Computed values

When HoZn3(001) surface [Pnma] (Ho-terminated, with Zn beneath) is calculated with r²SCAN, the E_vac − E_F is 3.27 eV. We ran r²SCAN on Li2AgPb(100) surface [F-43m] (LiPb-terminated, with LiAg beneath) and found that its E_vac − E_F is 3.86 eV. We ran r²SCAN on CaLaRh2N2(001) surface [P-4m2] (terminated by half a plane of Ca, with RhN beneath) and found that its E_vac − E_F is 1.47 eV. When Sc5Ga3(0001) surface [P63/mcm] (terminated by 2 Sc, with Sc3Ga3 beneath) is calculated with r²SCAN, the E_vac − E_F is 2.60 eV. We ran r²SCAN on ZrCu4Ag(111) surface [F-43m] (terminated by 3 Cu, with Zr beneath) and found that its E_vac − E_F is 4.88 eV. We ran r²SCAN on Hf3NbAl8(10-11) surface [R3m] (Hf-terminated, with 3 Al and Nb beneath) and found that its E_vac − E_F is 4.10 eV. When Ti3GaC2(10-10) surface [P63/mmc] (TiC-terminated, with TiC beneath) is calculated with r²SCAN, the E_vac − E_F is 4.14 eV. When Gd5In3O(001) surface [I4/mcm] (terminated by 2 Gd, with InO beneath) is calculated with r²SCAN, the E_vac − E_F is 2.98 eV. We ran r²SCAN on SrAl2Ge2(0001) surface [P-3m1] (Al-terminated, with Ge beneath) and found that its E_vac − E_F is 4.31 eV. When the (11-3) surface of HfPdGe [P21/m] (ending in PdGe3 over 2 Hf) is calculated with r²SCAN, the E_vac − E_F is 4.47 eV. We ran r²SCAN on ordered Hf0.75Ti0.25N(10-11) surface [R-3m] (N-terminated, with Hf and Ti beneath) and found that its E_vac − E_F is 4.11 eV. When the (11-21) surface of ScRuP [P-62m] (ending in 2 P over 2 Sc) is calculated with r²SCAN, the E_vac − E_F is 4.07 eV. We ran r²SCAN on Ti8PdZn3(100) surface [P4/mmm] (Ti4PdZn-terminated, with Ti4Zn2 beneath) and found that its E_vac − E_F is 3.57 eV. When the (111) surface of Co5PtS8 [F-43m] (ending in Co over Co and 3 S) is calculated with r²SCAN, the E_vac − E_F is 4.18 eV. When the (0001) surface of PrAgPb [P63mc] (ending in Pr over Pb) is calculated with r²SCAN, the E_vac − E_F is 2.88 eV. We ran r²SCAN on ordered Fe3Ge0.5Si0.5(101) surface [P4/mmm] (terminated by half a plane of Fe, with 2 Fe and GeSi beneath) and found that its E_vac − E_F is 3.96 eV.